LAK gives Ba2HfZrO6 in P4/mmm (remark: doubtful: it includes the strain energy of another functional's geometry) a formation energy from the elements of -3.71 eV atom⁻¹.
MACE-MPA-0 (machine-learned potential) predicts that rhombohedral PtGeSeTe in R3m, no. 160 has a formation energy from the elements of -0.12 eV atom⁻¹.
SevenNet-0 (machine-learned potential) predicts that tetragonal RbYCuN2 in P-4m2, no. 115 has a formation energy from the elements of -0.26 eV atom⁻¹.
DFT-LDA predicts that monoclinic Pb3Si4Ge7 in Cm, no. 8 (remark: doubtful: it includes the strain energy of another functional's geometry) has a formation energy from the elements of 0.19 eV atom⁻¹.
GGA-PBEsol gives rock-salt lead(II) telluride in Fm-3m, no. 225 a formation energy from the elements of -0.37 eV atom⁻¹. Experiment gives PbTe (Fm-3m) a formation enthalpy of -73.2 kJ/mol, or -0.379 eV/atom (B1, 298 K).
GGA-PBE predicts that orthorhombic Sn2SbNbO6 in Amm2, no. 38 (remark: doubtful: it includes the strain energy of another functional's geometry) has a formation energy from the elements of -1.61 eV atom⁻¹.
MACE-MPA-0 (machine-learned potential) predicts that rhombohedral Al3AsS3 in R3m, no. 160 has a formation energy from the elements of -0.23 eV atom⁻¹.
DFT-LDA predicts that Ta3VS10 in Pm (remark: doubtful: it includes the strain energy of another functional's geometry) has a formation energy from the elements of -0.71 eV atom⁻¹.
PET-MAD-S 1.6 (machine-learned potential) predicts that tetragonal AgBi2 in I4/mmm, no. 139 has a formation energy from the elements of 0.16 eV atom⁻¹.
r2SCAN+D3(BJ) predicts that HfSnS4 in P3m1 has a formation energy from the elements of -1.24 eV atom⁻¹.
r²SCAN gives tetragonal Ga2O2Se in I4/mmm, no. 139 (remark: doubtful: it includes the strain energy of another functional's geometry) a formation energy from the elements of -1.03 eV atom⁻¹.
PBE+rVV10L predicts that orthorhombic W2MoO9 in Cmmm, no. 65 (remark: doubtful: it includes the strain energy of another functional's geometry) has a formation energy from the elements of -2.04 eV atom⁻¹.
MACE-MPA-0 (machine-learned potential) predicts that RuCo in P3m1 has a formation energy from the elements of 0.13 eV atom⁻¹.
MACE-MPA-0 (machine-learned potential) gives full-Heusler TaCo2Sn a formation energy from the elements of -0.14 eV atom⁻¹.
GGA-PBE predicts that Cu2ZnHfO4 in P-3m1 has a formation energy from the elements of -1.45 eV atom⁻¹.
DFT-LDA gives trigonal TiSi5C6 in P3m1, no. 156 a formation energy from the elements of -0.21 eV atom⁻¹.